DFT results

DFT-r2SCAN run on La7Mg (space group Fm-3m, no. 225) finished: elastic constant (C11) = 37.5 GPa, elastic constant (C12) = 20.3 GPa, elastic constant (C44) = 27.8 GPa
DFT-r2SCAN run on SrAu2Ga5 (space group C2/m, no. 12) finished: elastic constant (C46) = -10.7 GPa
DFT-r2SCAN run on Cs2TiGe3O9 (space group P63/m) finished: elastic constant (C11) = 124 GPa, elastic constant (C12) = 27.3 GPa, elastic constant (C13) = 46.2 GPa, elastic constant (C33) = 167 GPa, elastic constant (C44) = 42.0 GPa
r2SCAN+U run on SrVO3 (space group P21/m, no. 11) finished: elastic constant (C46) = -0.5 GPa
DFT-r2SCAN run on Sr3Ru2O7 (space group I4/mmm) finished: elastic constant (C11) = 307 GPa, elastic constant (C12) = 77.3 GPa, elastic constant (C13) = 85.7 GPa, elastic constant (C33) = 291 GPa, elastic constant (C44) = 66.5 GPa, elastic constant (C66) = 64.0 GPa
r2SCAN+U run on Mn2SnV3(PO4)6 (space group P1, no. 1) finished: elastic constant (C45) = 5.4 GPa, elastic constant (C46) = 0.2 GPa, elastic constant (C56) = -0.7 GPa
r2SCAN+U run on Sc2V3O8 (space group P-1) finished: elastic constant (C45) = 2.4 GPa, elastic constant (C46) = 11.7 GPa, elastic constant (C56) = -2.8 GPa
DFT-r2SCAN run on Cs2Mg(H2P2O7)2·2H2O (space group P-1, no. 2) finished: elastic constant (C11) = 72.0 GPa, elastic constant (C12) = 11.2 GPa, elastic constant (C13) = 7.7 GPa, elastic constant (C22) = 50.2 GPa, elastic constant (C23) = 11.1 GPa, elastic constant (C33) = 52.9 GPa